Computed values

Formula & System & Method & Remark & Result \\
\hline
amorphous Si3N4 with 4.3 NH2 and 4.3 NH per nm² & reaction [C2H3O2]* + MoCp2H2 → H* + [C2H3O2]MoH(C5H5)2 (MoCp2H2 = bis(cyclopentadienyl)dihydridomolybdenum) at a full inhibitor layer of acetic acid (bound by AcOH + NH2* → C2H3O2* + NH3; 4.3 per nm²), less one molecule per cell,, 1.16 nm² cell, gas at 10 Pa & transition-state theory on HSE06-D3(BJ)//r2SCAN+rVV10 & not checked against measurements; its edge-sharing tetrahedra may be unusually reactive; one patch of a glass that a learned potential made; the slab has a lower form; with estimated vibrations & Arrhenius activation energy for desorption of the gaseous product at 250 °C 1.16 eV; log10 k in s⁻¹ for the product desorption step at 250 °C 8.5 \\
clean Ru(0001) surface & tricarbonyl(trimethylenemethane)ruthenium adsorbed on a full inhibitor layer of (dimethylamino)dimethyl(octyl)silane (bound by SiMe2(nOct)(NMe2) → SiC12H28N* + ½ H2; 1.9 per nm²), 1.57 nm² cell & optB88-vdW//r2SCAN+rVV10 & not checked against measurements; it binds more strongly between the inhibitors & adsorption energy for molecular (undissociated) adsorption, negative if favorable -1.17 eV \\
bare W(110) & reaction Hf(OtBu)4 → C16H35HfO4* + H* (by C-H scission; Hf(OtBu)4 = tetrakis(tert-butoxo)hafnium) at a full inhibitor layer of butanethiol (bound by BuSH → C4H9S* + ½ H2; 6.1 per nm²), 1.48 nm² cell & r2SCAN+rVV10 & not checked against measurements; from a constrained structure, not a true saddle & energy of the transition state with respect to the separated reactants 5.78 eV; transition-state energy relative to the adsorbed state 6.39 eV; TS energy on the inhibited surface relative to that on the uninhibited surface, each at its best site 8.69 eV \\
clean TiN(100) & Mo(CO)6 adsorbed on a full inhibitor layer of aniline (bound by aniline → C6H6N* + ½ H2; 4.5 per nm²), 1.78 nm² cell & r2SCAN+rVV10 & - & nearest-neighbor distance from the molecule's C to inhibitor H 2.57 angstrom; vertical position of the precursor's Mo atom relative to the topmost non-hydrogen atom of the unperturbed layer, positive above 3.9 angstrom; net QTAIM (Bader) charge of the adsorbed species -0.02 e \\
bare Cu(111) & reaction [C5H7O2]* + Ru(PhEt)(Et-chd) → [C5H7O2]Ru(PhEt)* + Et-chd (Ru(PhEt)(Et-chd) = (1-ethyl-1,4-cyclohexadiene)(ethylbenzene)ruthenium) at a full inhibitor layer of acetylacetone (enol) (bound by Hacac → C5H7O2* + ½ H2; 2.7 per nm²), 1.48 nm² cell & rev-vdW-DF2//r2SCAN+rVV10 & not checked against measurements; from a constrained structure, not a true saddle; the true top may be higher & energy of the transition state with respect to the separated reactants 1.22 eV; transition-state energy relative to the adsorbed state 1.87 eV \\
clean Mo(110) surface & reaction InCp → C5H4In* + H* (by C-H scission; InCp = (cyclopentadienyl)indium) at a full inhibitor layer of butanethiol (bound by BuSH → C4H9S* + ½ H2; 5.9 per nm²), less one molecule per cell,, 1.54 nm² cell, gas at 10 Pa & transition-state theory on optB88-vdW//r2SCAN+rVV10 & not checked against measurements; from a constrained structure, not a true saddle; the top may be a constrained point on the way into the layer; with estimated vibrations & Arrhenius activation energy of the surface reaction starting from the adsorbed state at 250 °C 0.71 eV; log10 of the first-order rate constant for reaction of the adsorbed species, in s⁻¹, at 250 °C 5.2; log10 kr (reverse reaction, kr in s⁻¹) at 250 °C 1.7; log10 γ (γ = reaction probability per collision) at 250 °C -7.5 \\
bare noncrystalline HfO2 & reaction Ru(tmm)(CO)3 → Ru(tmm)(CO)2* + CO (Ru(tmm)(CO)3 = tricarbonyl(trimethylenemethane)ruthenium), 1.19 nm² cell, gas at 10 Pa & transition-state theory on r2SCAN+rVV10 & this method missed its lab check on sticking probabilities; one patch of a glass that a learned potential made; the adsorbed molecule has a nearly broken bond & log10 of the site-normalized net reaction rate in s⁻¹ at 150 °C, with competing channels neglected -3.4; log10 of the site-normalized net reaction rate in s⁻¹ at 250 °C, with competing channels neglected -2.8; log10 of the site-normalized net reaction rate in s⁻¹ at 350 °C, with competing channels neglected -2.5; log10 of the site-normalized net reaction rate in s⁻¹ at 450 °C, with competing channels neglected -2.2 \\
clean Rh(111) surface & reaction Ru(EtCp)2 → Ru(EtCp)* + EtCp* (Ru(EtCp)2 = bis(ethylcyclopentadienyl)ruthenium) at a full inhibitor layer of butanethiol (bound by BuSH → C4H9S* + ½ H2; 7.0 per nm²), 0.99 nm² cell, gas at 10 Pa & transition-state theory on r2SCAN+rVV10 & not checked against measurements; a surface atom is drawn up, over an unknown barrier; from a constrained structure, not a true saddle; r2SCAN+rVV10's magnetism here may be an artefact; the final products' energy is unknown; the top may be a constrained point on the way into the layer; with estimated vibrations & log10 of the site-normalized net reaction rate in s⁻¹ at 150 °C, with competing channels neglected -54.6; log10 of the site-normalized net reaction rate in s⁻¹ at 250 °C, with competing channels neglected -44.4; log10 of the site-normalized net reaction rate in s⁻¹ at 350 °C, with competing channels neglected -37.5 \\
amorphous SiO2 with 4.1×10¹⁴ OH/cm² & reaction O-H* + MoO2Cl2 → O-MoO2Cl* + HCl at a full inhibitor layer of (dimethylamino)dimethyl(octyl)silane (bound by SiMe2(nOct)(NMe2) + H* → SiC10H23* + C2H7N; 2.8 per nm²), 1.45 nm² cell & r2SCAN+rVV10 & an unconfirmed saddle; one patch of a glass that a learned potential made; the slab has a lower form & transition-state Bader charge of the reacting O atom -1.42 e; transition-state Bader charge of the reacting H atom 0.49 e; transition-state Bader charge of the reacting Mo atom 2.56 e; transition-state Bader charge of the reacting Cl atom -0.54 e \\
disordered RuO2 layer on Ru(0001), with 3.8 OH per nm² (a model of ruthenium's native oxide) & reaction [C4H9O3P]H* + Ru(EtCp)2 → [C4H9O3P]Ru(EtCp)* + EtCpH (Ru(EtCp)2 = bis(ethylcyclopentadienyl)ruthenium) at a full inhibitor layer of butylphosphonic acid (bound by BuPO3H2 + OH* → PC4H10O3* + H2O; 3.8 per nm²), less one molecule per cell,, 1.57 nm² cell, gas at 10 Pa & transition-state theory on rev-vdW-DF2//r2SCAN+rVV10 & not checked against measurements; its electronic state is in doubt; one patch of a glass that a learned potential made; the reference layer relaxed to a lower form; with estimated vibrations & Arrhenius activation energy for desorption of the gaseous product at 250 °C 1.06 eV; log10 k in s⁻¹ for the product desorption step at 250 °C 7.8 \\
amorphous MoO3 with 4.1 OH per nm² (a model of molybdenum's native oxide) & reaction O-H* + HfCl4 → O-HfCl3* + HCl at a full inhibitor layer of ethanol (bound by EtOH + OH* → C2H5O* + H2O; 3.4 per nm²), 1.46 nm² cell & optB88-vdW//r2SCAN+rVV10 & not checked against measurements; from a constrained structure, not a true saddle; one patch of a glass that a learned potential made & energy of the transition state with respect to the separated reactants -0.69 eV; transition-state energy relative to the adsorbed state 1.01 eV; TS energy on the inhibited surface relative to that on the uninhibited surface, each at its best site -0.03 eV \\
amorphous Al2O3 with 7.2×10¹⁴ OH/cm² & reaction O-[C8H11O2Si]* + MoO2Cl2 → O-MoOCl2(O[C8H11O2Si])* at a full inhibitor layer of trimethoxy(phenyl)silane (bound by SiPh(OMe)3 + H* → SiC8H11O2* + CH4O; 1.8 per nm²), 1.11 nm² cell, gas at 10 Pa & transition-state theory on r2SCAN+rVV10 & not checked against measurements; a higher saddle may lie on the way; an unconfirmed saddle; one patch of a glass that a learned potential made; the product can fall back, so it assumes a further step that takes 1 s; the slab has a lower form; with estimated vibrations & log10 of the site-normalized net reaction rate in s⁻¹ at 250 °C, with competing channels neglected -4.3; log10 of the site-normalized net reaction rate in s⁻¹ at 400 °C, with competing channels neglected -6.6; log10 of the site-normalized net reaction rate in s⁻¹ at 550 °C, with competing channels neglected -8.0 \\
amorphous WO3 with an OH density of 4.1 nm⁻², as a model of native W oxide & MoO2Cl2 adsorbed on a full inhibitor layer of trimethoxy(propyl)silane (bound by Si(nPr)(OMe)3 + H* → SiC5H13O2* + CH4O; 2.0 per nm²), 1.46 nm² cell & HSE06-D3(BJ)//r2SCAN+rVV10 & not checked against measurements; one patch of a glass that a learned potential made & adsorption energy for molecular (undissociated) adsorption, negative if favorable -0.74 eV \\
wurtzite CoO(0001) with 5.7 bridging OH per nm² (a model of cobalt's native oxide) & reaction Si(nPr)(OMe)3 → Si(nPr)(OMe)2* + OMe* (Si(nPr)(OMe)3 = trimethoxy(propyl)silane), 1.40 nm² cell & rev-vdW-DF2//r2SCAN+rVV10 & not checked against measurements; this method nearly closes the oxide's gap & reaction energy from the separated reactants to the adsorbed products, with the surface annealed -1.78 eV \\
clean TiC(100) & tetrakis(ethylmethylamido)hafnium adsorbed, 1.21 nm² cell, gas at 10 Pa & transition-state theory on optB88-vdW//r2SCAN+rVV10 & not checked against measurements; crowded by its periodic images & log10 of the equilibrium fractional coverage by the intact molecule at 250 °C, ignoring reactions 0.0 \\
4H-SiC(0001), with one H on each top Si atom & (cyclopentadienyl)tris(dimethylamido)hafnium adsorbed, 0.98 nm² cell & transition-state theory on HSE06-D3(BJ)//r2SCAN+rVV10 & not checked against measurements; on the hexagonally stacked one of this polytype's two terraces & lg(k_des/s⁻¹), molecular desorption, T = 150 °C 10.4; lg(k_des/s⁻¹), molecular desorption, T = 250 °C 12.0; lg(k_des/s⁻¹), molecular desorption, T = 350 °C 13.0 \\
Mo(C6H6)2-dosed a-Ta2O5, 4.7 OH/nm², i.e. O-H* + Mo(C6H6)2 → O-Mo(C6H6)(C6H6·H)* & reaction Mo(C6H6)(C6H6·H)* + H2 → Mo(C6H6·H)(H2)* + C6H6 (with the co-reactant's H-H bond parted), 1.27 nm² cell & r2SCAN+rVV10 & not checked against measurements; a lower path may exist; from a constrained structure, not a true saddle; one patch of a glass that a learned potential made; the slab has a lower form & transition-state energy relative to the adsorbed state 1.06 eV; energy of the transition state with respect to the separated reactants 0.98 eV \\
H/Si(110) (1 H on each first-layer Si) & reaction Si-H* + MoCl5 → Si-MoCl4* + HCl, 1.25 nm² cell, gas at 10 Pa & transition-state theory on optB88-vdW//r2SCAN+rVV10 & r2SCAN+rVV10 missed its lab check on sticking probabilities; a spin crossing wasn't calculated & Arrhenius activation energy of the surface reaction starting from the adsorbed state at 250 °C 1.29 eV; log10 of the first-order rate constant for reaction of the adsorbed species, in s⁻¹, at 250 °C 2.5; log10 kr (reverse reaction, kr in s⁻¹) at 250 °C 10.9; log10 γ (γ = reaction probability per collision) at 250 °C -9.0 \\
clean Ru(0001) vs. amorphous Ta2O5 with 4.7 OH/nm² & initial uptake of (2,4-dimethylpentadienyl)(ethylcyclopentadienyl)ruthenium with no inhibitor, precursor at 10 Pa & transition-state theory on optB88-vdW//r2SCAN+rVV10 (no better than guessing on published processes) & r2SCAN+rVV10 missed its lab check on sticking probabilities; first steps on ideal surfaces, not a film's selectivity; one patch of a glass that a learned potential made; the slab has a lower form; this approach missed its lab check on selectivity; uptake on Ru(0001) may be too high; uptake on Ta2O5 may be too low & log10 of the Ru(0001)/Ta2O5 uptake rate ratio at 250 °C 5.9; log10 of the Ru(0001)/Ta2O5 uptake rate ratio at 350 °C 4.7 \\
Ge(100)-(2×1), with one H on each dimer atom & reaction Ge-H* + MoO2Cl2 → Ge-Cl* + MoHO2Cl, 1.28 nm² cell & HSE06-D3(BJ)//r2SCAN+rVV10 & not checked against measurements & ΔE, separated reactants → adsorbed products -0.13 eV; net reaction energy with reactants and products at infinite separation 0.55 eV; energy of desorption of the volatile product 0.67 eV \\
Si-OH/Ge-H-terminated Si0.5Ge0.5(100), every dimer having OH on its Si and H on its Ge, on alternate sides of the row & reaction O-H* + MoOCl4 → O-MoOCl3* + HCl, 1.22 nm² cell & optB88-vdW//r2SCAN+rVV10 & not checked against measurements; one random arrangement of the alloy & ΔE, separated reactants → adsorbed products -1.15 eV; net reaction energy with reactants and products at infinite separation -0.95 eV; energy of desorption of the volatile product 0.20 eV \\
AlN(0001), with NH2 on three in four of the top Al atoms and NH3 on the rest, carrying the product of Mo(PhEt)2 → Mo(PhEt)* + PhEt & reaction Mo(PhEt)* + H2 → MoH(PhEt·H)*, 1.00 nm² cell & r2SCAN+rVV10 & not checked against measurements; a higher saddle may lie on the way; a lower path may exist; its electronic state is in doubt; the polar slab has an unscreened field; the precursor's own reaction is doubtful; the reference surface relaxed to a lower form & energy of the transition state with respect to the separated reactants 0.70 eV \\
bare (010) surface plane of NiSi (Pnma indexing, shortest cell edge along b) & tetrakis(dimethylamido)hafnium adsorbed on a full inhibitor layer of aniline (bound by aniline → C6H6N* + H*; 2.7 per nm²), less one molecule per cell,, 1.13 nm² cell & rev-vdW-DF2//r2SCAN+rVV10 & not checked against measurements; the slab has a lower form & adsorption energy for molecular (undissociated) adsorption, negative if favorable -1.00 eV \\